DFT results

r2SCAN meta-GGA run on cerium gadolinium sulfide (CeGdS3) (No. 62) finished: m_h* along b = 12 m0, a-axis hole mass m_h,a = 29 m0, m_h* along c = 41 m0
r2SCAN meta-GGA run on lanthanum silver oxide (LaAgO3) (No. 57) finished: energy offset between the first and second valence bands = 0.00 eV